1. CuCNSe [P6₃mc]: DFT-HSE06 threshold energy for strong absorption (10 per micrometer) 4.228 eV, power reflection coefficient at 589 nm 13.91 %, n(589 nm) 2.190, extinction coefficient k at 589 nm 0.000, n(193 nm) 1.534, extinction coefficient k at 193 nm 1.181
2. RhCu₇ [Fm3̄m]: GFN1-xTB (tight binding) lowest zone-center optical phonon frequency (negative if imaginary) 69.61 cm^-1